| formula | case | functional | remark | result |
|---|---|---|---|---|
| monoclinic hafnium oxide | copper in an interstitial position complexed with hafnium-site silicon, charge +3, atom: O with 1 Cu at 1.82 Å, 1 Si at 1.86 Å and 2 Hf at 2.43 to 2.52 Å, 1.8 Å from the defect | r2SCAN ΔSCF | such values missed their lab check; less sure, as charge may have moved towards the hole | oxygen 1s core-electron binding energy minus its value at the same site in the defect-free lattice 1.72 eV; O 1s core-level shift with respect to the site-averaged pristine bulk value 1.47 eV; final-state term of the O 1s CLS (referenced to the equivalent site in the defect-free bulk) -0.65 eV |
| amorphous gallium zinc oxide with an atomic Ga:Zn ratio of 1:1 | O atom (neighbours Ga at 1.83 Å (which has 4 O), Ga at 1.90 Å (4 O), Ga at 1.93 Å (5 O)), quenched structure 7, no defects | LAK ΔSCF on r2SCAN geometries | not checked against measurements; a learned potential made the glass | XPS chemical shift ΔEb of the O 1s level relative to its mean in the defect-free film 0.51 eV |